At the r2SCAN level, Ta$_2$SnO$_6$ (C2/c, No. 15) shows a unit cell dimension a of 17.26 Å, a lattice parameter b of 4.871 Å and a lattice constant c of 5.556 Å.